| crystal | space group | system | method | work function [eV] |
|---|---|---|---|---|
| Co₂Ni₃As₂ | Ibam, no. 72 | (010)-oriented surface, 11.0-Å-thick slab | r2SCAN | 4.08 |
| Hf2Ti3Ge4 | P21/c | (100) surface, 12.9 Å film | r²SCAN+SOC | 4.89 |
| Ta₅Se₂ | - | two-dimensional (2D) nanosheet | MS0 | 3.87 |
| Ti₂NiP | P2₁/m, no. 11 | (001)-oriented surface, 12.9-Å-thick slab | PBEsol | 3.08 |